First-principles data

α-cristobalite SiO2(101) (4.9 single silanols nm⁻²) following replacement of 3.7 OH nm⁻² by Cl, 1.63 nm² supercell
functional: r²SCAN+rVV10
change in the vacuum level from the unmodified surface, with potentials aligned deep in the slab: 0.52 eV

reaction 3 MoOCl4(g) + SiCl4(g) + 11 H2(g) → Mo3Si(s) + 16 HCl(g) + 3 H2O(g)
functional: RPBE//rev-vdW-DF2
remark: this method missed its lab check, putting depositions too far uphill
electronic energy change of the reaction, ΔE: 3.55 eV
ΔG_rxn (200 °C, each gas at 1 bar): 0.84 eV
ΔG_rxn (300 °C, each gas at 1 bar): 0.16 eV
ΔG_rxn (400 °C, each gas at 1 bar): -0.50 eV

amorphous oxide with a metal composition of In:Ga:Zn = 4:1:1, O atom (bonded to 3 In and 1 Ga; 2.61 Å from the defect) at an O vacancy holding two H (charge +2; as one H on metal and a hydroxyl; the missing O was bonded to 3 In and 1 Zn; nearest metals Zn at 1.9 Å, In at 2.1 Å, In at 2.2 Å, In at 2.4 Å and In at 3.6 Å)
functional: LAK on r²SCAN geometries
remark: such values missed their lab check; a learned potential made the glass
¹⁷O QCC (C_Q): 2.70 MHz

low-density a-InGaZnO4 model with ρ = 4.75 g·cm⁻³, Ga atom (bonded to 4 O at 1.82 to 1.88 Å) (the 3rd highest in coupling of 3 such), pristine, quenched model 2
functional: DFT (r2SCAN)
remark: such values missed their lab check; a learned potential made the glass
C_Q(⁷¹Ga): -8.9 MHz
quadrupole asymmetry parameter η: 0.03

clean TiN(100), TiI4 adsorbed, surface cell area 1.16 nm²
functional: r²SCAN+rVV10
supercell dipole moment change due to adsorption, positive when the positive end points to the vacuum: -1.04 e Å
work function change ΔΦ on adsorption: 1.58 eV
zero-point energy correction to the adsorption energy: 0.02 eV
ΔS_ads (harmonic, 250 °C, 1 bar): -203 J/(mol K)

substitutional Si on Ni sites at the (110) twin boundary of MnP-type NiSi, one antisite atom per 0.68 nm²
functional: DFT-PBEsol
remark: not checked against measurements
ΔE_seg for the lowest-energy segregation site, bulk NiSi substitutional reference (negative = attractive): -0.45 eV

monoclinic hafnium dioxide in P2_1/c, monoclinic, W-for-Hf substitution (W_Hf), q = +2, defect density 1×10²⁰ cm⁻³, without phonon-carrier scattering, orientational average
functional: PBEsol (partly with r²SCAN force constants) + T-matrix and Boltzmann transport
remark: the same calculation in r2SCAN missed its lab check on dopants that give free carriers; the defect's scattering is probably a little low; the change in the bonds probably reaches beyond the atoms calculated; the host's anharmonic force constants fit less well than usual
200 K lattice thermal conductivity: 19.3 W m-1 K-1
400 K lattice thermal conductivity: 9.01 W m-1 K-1
600 K lattice thermal conductivity: 6.10 W m-1 K-1

•Si≡Si3 defect near the Al2O3/Si(001) interface, 0.9 Å into the Si from interface 1, the upper (001) face of Si against Al2O3, total charge 0, reaction: Si• + NH3 → Si-NH2 + H
functional: RPBE
remark: one path at one site in one model; the bonds that change differ from those named; the released atom ends up bonded, not free; not checked against measurements
formation energy of the initial state from the neutral dangling bond and gas-phase NH3: 0.42 eV
ETS relative to neutral DB + NH3(g): 2.14 eV

gas-phase reaction RuH2(CO)4 → Ru(CO)4 + H2
functional: PBE0-D3(BJ)
remark: not checked against measurements
ΔH_rxn at 298 K: 105.9 kJ/mol
entropy of reaction at 298 K and 1 bar: 125 J/(mol K)

the gas-phase dissociative ionization e⁻ + SH(OMe) → S(OMe)⁺ + H + 2 e⁻
functional: r²SCAN-D4//ωB97X-D3(BJ)
remark: not checked against measurements
thermodynamic energy threshold E_thr at 0 K: 11.91 eV

w-GaN:Gd with Gd at 16.7% of cation sites, (0001) growth plane, -1% biaxial strain, one quasi-random Ga40Gd8N48 simulation cell, free of domain walls
functional: r²SCAN+rVV10
remark: this method missed its lab check
d33,f (clamped film, out-of-plane): 3.24 pm/V

pair of neutral Co and Os atoms in vacuum, for the lowest-energy unrestricted determinant found
functional: scalar-relativistic r²SCAN
twice the total spin projection (2S_z) at 0.35 Å: 1
twice the total spin projection (2S_z) at 0.4 Å: 1
twice the total spin projection (2S_z) at 0.45 Å: 3
twice the total spin projection (2S_z) at 0.5 Å: 3
twice the total spin projection (2S_z) at 0.6 Å: 3
twice the total spin projection (2S_z) at 0.7 Å: 3

gas-phase dissociative electron attachment e⁻ + CH2OMe → HCHO + CH3⁻, parent molecule: methoxymethyl radical
functional: CCSD(T)//ωB97X-D3(BJ)
remark: not checked against measurements
thermodynamic energy threshold E_thr at 0 K: 0.24 eV

amorphous oxide with a metal composition of In:Ga:Zn = 2:2:1, In atom (bonded to 5 O; 3.59 Å from the defect) at interstitial H (charge -1; as H on metal; nearest metals In at 1.8 Å, Ga at 1.9 Å, Zn at 3.3 Å, In at 3.4 Å and In at 3.4 Å)
functional: DFT (r2SCAN)
remark: such values missed their lab check, which had only other elements; a learned potential made the glass; usually not the lowest form at this charge; includes a lasting rearrangement of the glass
nuclear quadrupole interaction constant C_Q(¹¹⁵In): -167 MHz
quadrupole asymmetry parameter η: 0.87

bare buckled-dimer Si(100), p(2×2) cell, following chlorine adsorption to 5.1 × 10¹⁴ cm⁻², 1.18 nm² supercell
functional: RPBE//r²SCAN+rVV10
remark: r2SCAN+rVV10 missed its lab check on level shifts
change in the vacuum level from the unmodified surface, with potentials aligned deep in the slab: 0.58 eV

AlClF2 adsorbed on Al/Rh-terminated RhAl(110)
functional: rev-vdW-DF2
remark: this method missed its lab check; some starts fell apart, so it may be short-lived
Ead (negative = bound): -2.02 eV
E_form using solid Al and HCl, HF and H2 gases as references: -5.51 eV

MgCl2(10-14) surface, reaction Mg(CO)* + CO(g) → Mg(CO)2* at a top Mg atom (originally bonded to 5 Cl), 1.56 nm² supercell
functional: r²SCAN+rVV10
remark: not checked against measurements; a state may be metastable
ΔE_rxn for the ligand-uptake step: 0.33 eV

cubic yttrium(III) oxide, Ge-for-Y substitution (Ge_Y), most stable geometry for each charge state
functional: DFT (r2SCAN)
remark: not checked against measurements
relaxation volume of the defect with charge -1, electron chemical potential at the VBM: 5.6 Å^3
relaxation volume of the defect with charge -1, electron chemical potential at the CBM: 1.2 Å^3
lowest (most negative or least positive) strain derivative of the formation energy among defect orientations, (001) biaxial tension, charge state -1, Fermi level at the valence band maximum: -71 meV/%
(dE_f/dε_∥)_max over orientations, (001) biaxial strain, tension positive, q = -1, EF = E_VBM: -22 meV/%
strain derivative of the defect formation energy for uniaxial stress along [110] (tensile strain positive), charge state -1, EF at the VBM, minimum over defect orientations: -38 meV/%
max ∂E_form/∂ε for [110] uniaxial stress, tension positive, maximum taken over orientations, charge state q = -1, εF = VBM: 11 meV/%

NaCu4Sb2 in R-3m, r2SCAN structure
functional: r²SCAN + SOC
average carrier speed at the Fermi level: 8.18 ×10⁵ m/s

the reaction AlI3* + CuCl* → AlClI3* + Cu* on Al-terminated θ-CuAl2(001)
functional: rev-vdW-DF2
remark: this method puts whole depositions too far uphill; an adsorbate has partly split; the surface itself rearranges
ΔE_rxn (species adsorbed separately): 0.20 eV

HfF4(100) with one added HfF4 unit, reaction Hf* + 4 F* + 2 pyridine(g) → HfF4(py)2(g) (py = pyridine) at the added Hf atom (originally bonded to 6 F), 1.52 nm² supercell
functional: rev-vdW-DF2//r²SCAN+rVV10
remark: not checked against measurements
overall reaction energy, normalized per atom removed: -0.62 eV

intermediate in the aqueous cleavage of the Si-O bond of Si(OSi(OH)3)2(OH)-OSi(OH)3 (a cluster model of SiO2) by HF2⁻, 3 further explicit waters, etchant at 1 mol/L, associative path; at this point: adduct
functional: ωB97M-V/SMD//B3LYP-D4
Wiberg index of the scissile Si–O bond to the leaving group: 0.65
IAO-derived charge of the silicon center: 1.92 e
IAO partial charge of the leaving oxygen atom: -1.02 e
new-bond Si–F Wiberg index: 0.45

reaction NbH3(cyclo[CCHCHCHCH])(Cp)* → NbH3(Cp)* + cyclo[CCHCHCHCH]* on Si-terminated NbSi2(10-12)
functional: harmonic transition-state theory on rev-vdW-DF2
remark: this method missed its lab check on barriers; the surface itself rearranges
log10 of the site-normalized backward rate constant in s⁻¹ at unit coverages, 300 °C: -5.5

a free-standing (001) film of 8 cation layers cut from polar orthorhombic (Pca21) ZrO2, polar axis c, with 2 H2O taken up on each face per 27 Å² cell, faces named by its polarization as cut
functional: PBEsol on r²SCAN+rVV10 geometries
remark: not checked against measurements
parent-crystal ΔE vs. bulk monoclinic (P21/c): 52.3 meV per cation